[r²SCAN+rVV10] Cu(NO3)2 [P-1]: magnetization M = 0.00 Bohr magnetons per atom
[DFT-r2SCAN] Rb3K5O4 [P-43m]: magnetization M = 0.00 Bohr magnetons per atom
[r²SCAN+U] AcFeO3 [R-3c]: magnetization M = 0.00 Bohr magnetons per atom
[DFT-r2SCAN] ZrFe4Al8 [I4/mmm]: magnetization M = 0.49 Bohr magnetons per atom
[DFT-PBE] SiB6 [R-3m]: magnetization M = 0.00 Bohr magnetons per atom
[DFT-PBEsol] Ra7Rh2O11 [I4/mmm]: magnetization M = 0.00 Bohr magnetons per atom
[optB86b-vdW] Tb2O2ICl [P4mm] (remark: 4f moments left out): magnetization M = 0.00 Bohr magnetons per atom
[DFT-r2SCAN] Y2VO4(AsO4) [I-4m2]: magnetization M = 0.00 Bohr magnetons per atom